Simulation summary

* Ti$_{4}$IrN$_{2}$ (titanium iridium nitride) (Cmcm), 193Ir Mössbauer parameters: r2SCAN Ir Mössbauer ΔE$_{Q}$ 3.73 mm/s, electric field gradient V$_{zz}$ at Ir 21.1 ×10²¹ V/m², asymmetry parameter of the electric field gradient at Ir 0.96
* Ta-Ag-Au compound TaAg$_{2}$Au$_{8}$ (Immm): r2SCAN asymmetry parameter of the electric field gradient at Ag 0.06
* La$_{2}$Ag$_{2}$O$_{2}$TeSe (P4mm): HSE06 + spin-orbit coupling Seebeck coefficient S$_{a}$ of the undoped material at 900 K -171 μV K⁻¹
* CaLaSb (I4/mmm): r2SCAN+rVV10 asymmetry parameter of the electric field gradient at La 0.00, asymmetry parameter of the electric field gradient at Sb 0.00
* Nb-V compound Nb$_{3}$V (Cmcm): r2SCAN T$_{CW}$ -189 K
* Lu$_{2}$WO$_{6}$ (lutetium tungsten oxide) (P2$_{1}$2$_{1}$2$_{1}$), chlorine incorporated on the oxygen sublattice, Wyck. 4a, frac. coords. 0.18 0.64 0.82, most defect-favoring growth limit: r2SCAN with HSE06 band edges (remark: further charges may be stable) formation energy with the Fermi level at midgap 0.18 eV
* K$_{2}$NaMnF$_{6}$ (potassium sodium manganese fluoride) (I4/mmm): r2SCAN+U shifted to the HSE06 gap absorption threshold for vertical transitions at α = 10 μm⁻¹ 7.13 eV
* 6H-Ba₃NdRu₂O₉, neutral ruthenium vacancy (V_Ru), at the Ru-rich extreme: r2SCAN (remark: ends as another defect, in which one Nd atom has moved into the empty site) formation energy E$_{f}$ 4.5 eV